{"formula": "Ge5Pb3Sc4", "sg": "#8", "xc": "PBEsol", "longitudinal speed of sound in a polycrystal [km/s]": 4.118, "transverse speed of sound in a polycrystal [km/s]": 2.330, "elastic Debye temperature [K]": 281.4}
{"formula": "Ag3Al6Zn", "sg": "#164", "case": "neutral vacant Al site (VAl) (site 1 of 3), 40-atom simulation cell, with respect to the elemental phases", "xc": "PBEsol", "defect formation energy [eV]": 1.07}